DFT results

cubic SrTe (100)/cubic SrTiO₃ (100) stack | r2SCAN+rVV10 with HSE06 band edges | valence offset (film less substrate) 2.63 eV | conduction offset (film less substrate) 1.49 eV
I4/m Ti5Te4(110) on Fm-3m SrO(100) | r2SCAN+rVV10 with HSE06 band edges (remark: this method failed a lab check: a barrier's change between two metals on one substrate) | electron barrier 1.15 eV | hole barrier 3.62 eV
Pm-3m NbIr3(100) on I-4m2 KGa3(112) | r2SCAN+rVV10 with HSE06 band edges (remark: this method failed a lab check: a barrier's change between two metals on one substrate) | electron barrier 0.487 eV | hole barrier 0.0321 eV
I-42m Cu2CdSiTe4(103) on P63/mmc WS2(0001) | r2SCAN+rVV10 with HSE06 band edges | valence offset (film less substrate) 0.666 eV | conduction offset (film less substrate) 0.302 eV
orthorhombic K₂PtS₂ (001)/tetragonal SnO₂ (100) stack | r2SCAN+rVV10 with HSE06 band edges | valence offset (film less substrate) 3.03 eV | conduction offset (film less substrate) 2.58 eV
monoclinic ZnSiO₃ (110)/cubic Ar (111) stack | r2SCAN+rVV10 with HSE06 band edges | valence offset (film less substrate) 1.91 eV | conduction offset (film less substrate) -2.95 eV
hexagonal MoN (112̄0) on a hexagonal MoS₂ (0001) substrate | r2SCAN+rVV10 | shortest distance across 2.47 Å | interface dipole -0.705 eV
body-centered cubic V (110) on a cubic InP (110) substrate | r2SCAN+rVV10 (remark: this method failed a lab check: work of separation) | work of separation 3.23 J/m²
cubic ZnS (110)/rhombohedral KNdS₂ (0001) stack, fit 4 | r2SCAN+rVV10 with HSE06 band edges (remark: 4f levels left out) | valence offset (film less substrate) -3.22 eV | conduction offset (film less substrate) -2.89 eV
cubic TiN (100) on a cubic HfO₂ (111) substrate | r2SCAN+rVV10 (remark: this method failed a lab check: work of separation) | work of separation 1.40 J/m²
P-4m2 InGaAs2(100) [zincblende (110)] on I-42d SiO2(100) | r2SCAN+rVV10 with HSE06 band edges | valence offset (film less substrate) 4.50 eV | conduction offset (film less substrate) -2.77 eV
rhombohedral KLaO₂ (101̄1) on an orthorhombic CaCl₂ (100) substrate | r2SCAN+rVV10 | work of separation 0.836 J/m² | shortest distance across 2.18 Å | interface dipole -3.79 eV
Cr₃Ir in contact with a-Al₂O₃ | r²SCAN (remark: a learned potential made the glass; this method failed a lab check: effective work function on HfO₂) | effective work function 4.35 eV
NiAl(110) on CaO(110) (rock salt structure) | r2SCAN+rVV10 (remark: this method failed a lab check: a work of adhesion's change between two substrates) | work of separation 1.62 J/m² | work of adhesion (at most twice the metal's surface energy) 1.62 J/m² | contact angle 101 degrees
body-centered cubic K (110) on a monoclinic Bi₂Se₃O₁₀ (111̄) substrate, fit 2 | r2SCAN+rVV10 | shortest distance across 2.48 Å | interface dipole -1.22 eV
orthorhombic VB (010) on a cubic SrN₂O₆ (100) substrate | r2SCAN+rVV10 | shortest distance across 1.64 Å | interface dipole -1.52 eV
YCu₂Si₂(103) (space group No. 139) | r²SCAN | work function 4.2 eV
Pm-3m MgPd(100) on Pca21 ZrO2(100) | r2SCAN+rVV10 | shortest distance across 2.01 Å | interface dipole -0.900 eV
4H SiC (112̄0)/orthorhombic AlGaN₂ (100) [wurtzite (11-20)] stack, fit 2 | r2SCAN+rVV10 with HSE06 band edges | valence offset (film less substrate) 1.44 eV | conduction offset (film less substrate) 0.192 eV
Pna21 ZnGeN2(100) on Fm-3m HfO2(111), fit 2 | r2SCAN+rVV10 | work of separation 1.69 J/m² | shortest distance across 1.78 Å | interface dipole 0.605 eV
hexagonal Mg (101̄1) on a monoclinic Cu₆Sn₅ (110) substrate | r2SCAN+rVV10 | work of separation 1.75 J/m² | shortest distance across 2.53 Å | contact potential -0.492 eV
monoclinic Ir₄Si₅ (001)/hexagonal YCuO₂ (101̄0) | r2SCAN+rVV10 with HSE06 band edges (remark: this method failed a lab check: a barrier's change between two metals on one substrate) | electron barrier 1.31 eV | hole barrier 2.61 eV
rhombohedral Bi₄Se₃ (0001) on a trigonal MgCl₂ (0001) substrate | r2SCAN+rVV10 (remark: this method failed a lab check: work of separation) | work of separation 0.176 J/m²
bct In (101) on a face-centered cubic Ac (100) substrate | r2SCAN+rVV10 | work of separation 1.68 J/m² | shortest distance across 3.39 Å | contact potential 1.39 eV
cuprite Cu₂O (111) on an orthorhombic ScAlN₂ (100) [wurtzite (11-20)] substrate | r2SCAN+rVV10 | work of separation 2.01 J/m² | shortest distance across 1.78 Å | interface dipole -0.00293 eV
MAX-phase Ti₂GaN (0001)/pyrochlore-type La₂Zr₂O₇ (110) | r2SCAN+rVV10 with HSE06 band edges (remark: this method failed a lab check: a barrier's change between two metals on one substrate) | electron barrier 1.18 eV | hole barrier 4.36 eV
Zr₂PbC MAX phase | r²SCAN | formation energy -0.8 eV/atom
cubic BaF₂ (110) on a cubic ScNiBi (110) substrate, fit 2 | r2SCAN+rVV10 | work of separation 0.670 J/m² | shortest distance across 2.08 Å | interface dipole -2.79 eV
orthorhombic Nb₂C (201) on a cubic TaN (100) substrate | r2SCAN+rVV10 | work of separation 4.22 J/m² | shortest distance across 2.14 Å | contact potential 0.885 eV
Cu on AlSb(110) | r2SCAN with HSE06 band edges (remark: this method failed a lab check: a barrier's change between two contacts on one III–V crystal; this method failed a lab check: a barrier's change between two nitrides or other such compounds on Si or Ge) | electron barrier 0.870 eV | hole barrier 0.701 eV; vs experimental value: Cu on AlSb: Schottky barrier for holes 0.44 eV (p-type)
trigonal Te (101̄0) on a monoclinic In₆S₇ (001) substrate | r2SCAN+rVV10 | work of separation 0.230 J/m² | shortest distance across 3.24 Å | interface dipole -0.323 eV
cubic NdSe (100) on a delafossite PtCoO₂ (011̄2) substrate | r2SCAN+rVV10 | work of separation 2.20 J/m² | shortest distance across 2.25 Å | contact potential -2.37 eV